Ba2CaSn2O7 (I4/mmm, #139), 10 GPa / GAM / volume: 14.4 Å³ per atom
BaGa4O7 (Pmn2_1, #31), biaxial ε∥ = -0.5%, (001) plane / HSE06 / lattice constant a: 13.20 Å / lattice constant b: 5.278 Å / lattice constant c: 5.061 Å / density: 4.976 g/cm³ / mean distance to the nearest neighbour: 1.884 Å / shortest distance from O to its first shell of neighbours: 1.807 Å
CuYS2 (P-4m2) / LDA / hole mass (harmonic mean over directions): 1.290 m_e / median energy of the optical transitions: 4.035 eV
FeCo2PtN (P4/mmm, #123), 3 GPa / PBEsol / net moment: 1.17 μB per atom
Sn2Sb2Te5 (P-3m1) / r2SCAN+rVV10 / volume: 32.5 Å³ per atom
LaMn2Al5 (I4/mmm, #139), using the HfMn2Al5 cell parameters / r2SCAN / density of states within about 0.4 eV of the Fermi level: 0.448 states/eV per atom / largest spin moment on one atom: 2.751 μB
Ca2MnCl6 (R-3) / LDA / largest spin moment on one atom: 4.252 μB
MnPt4Cd3 (Pmmm, #47), using the MnPt4Zn3 cell parameters / LDA / theoretical band gap: 0.00 eV